HfZrSeS3, sheet by DFT-PBEsol (remark: doubtful: it includes the strain energy of another functional's geometry) -> mixing enthalpy ΔH_mix with respect to HfZrSe4 and HfZrS4 in the same 2D structure 1.360 meV atom⁻¹
Hf2 S5 Se3 Zr2, 2D sheet by BLYP (remark: doubtful: it includes the strain energy of another functional's geometry) -> mixing enthalpy ΔH_mix with respect to HfZrSe4 and HfZrS4 in the same 2D structure 1.730 meV atom⁻¹